First-principles data

cubic Y2V2O7 (Fd-3m), pressure: 1.5 GPa; r2SCAN; theoretical bandgap energy 0.00 eV
tetragonal Ca2NiAu3Ga4 (P-4m2), (100) biaxial strain, ε = +2.4%; LDA; theoretical bandgap energy 0.00 eV
tetragonal EuNi4Sb2 (P4_2/mnm); HSE06; theoretical bandgap energy 0.00 eV
monoclinic C5H5Cl3Ti (P2_1/m); DD-RSH-CAM; theoretical bandgap energy 5.66 eV
tetragonal Ca2MgZnN (P4/mmm); PBEsol; theoretical bandgap energy 0.00 eV
NaCl3 (R-3m), +1% uniaxial strain along [1-100]; DSH; theoretical bandgap energy 5.36 eV
hexagonal MnFe6Ge (P-6m2), under uniaxial strain of +3.6% in the [11-20] direction, other dimensions fixed; HSE06; theoretical bandgap energy 0.00 eV
hexagonal HgP2 (P6_3/mmc), +3% (0001) biaxial strain, out-of-plane dimension fixed; HSE06+D3; theoretical bandgap energy 0.59 eV
rhombohedral CsCuF6 (R-3), (10-10) biaxial strain, ε = +1.5%; PBEsol; theoretical bandgap energy 0.66 eV
monoclinic Cu2HgSiSeS2Te (Cm), +1% [001] uniaxial strain; r2SCAN; theoretical bandgap energy 0.53 eV
orthorhombic Hf3NbO8 (Cmmm), under uniaxial strain of +2% in the [001] direction, other dimensions fixed; r2SCAN+D3(BJ)-ATM (remark: doubtful: a missing or small moment may come from starting with too little spin, or none); theoretical bandgap energy 0.00 eV
chalcopyrite CuInSe2 (I-42d), [001]–[100] shear strain: +3.6%; r2SCAN; theoretical bandgap energy 0.00 eV [experiment: unstrained CuInSe2 (I-42d): band gap = 1.0 eV]
monoclinic Pd5NiGe4 (Pm); r2SCAN; theoretical bandgap energy 0.00 eV
CaTeF6 (C2/m); HSE06; theoretical bandgap energy 5.74 eV
ZrRuSi4C6 (Pmm2); HSE06; theoretical bandgap energy 0.00 eV
MgCd4S4Te (R3m), +2.4% uniaxial strain along [0001]; HISS; theoretical bandgap energy 1.03 eV
orthorhombic Cs2PdF3Br (Amm2); r2SCAN; theoretical bandgap energy 1.92 eV
orthorhombic Cu2TiSe2Te (Imm2), (001) biaxial strain, ε = +1.5%; r2SCAN; theoretical bandgap energy 0.44 eV
rhombohedral ordered Sn0.5Ge0.5Se0.5Te0.5 (R3m), (10-10) biaxial strain, ε = +2%; HSE06; theoretical bandgap energy 0.46 eV
monoclinic TiSnSSe3 (Cm), +2% (100) biaxial strain, out-of-plane dimension fixed; r2SCAN+D3(BJ); theoretical bandgap energy 0.00 eV
monoclinic LaY5As6 (C2/m); r2SCAN; theoretical bandgap energy 0.00 eV
tetragonal Zr5Mn3 (P4/mmm), with the lattice vectors of Ta5Mn3; PBEsol; theoretical bandgap energy 0.00 eV
CsTiSe2 (C2/c), -3% biaxial strain in the (100) plane; HSE06; theoretical bandgap energy 1.81 eV
tetragonal CSe2 (P4_2/mnm); HSE06+D3; theoretical bandgap energy 3.25 eV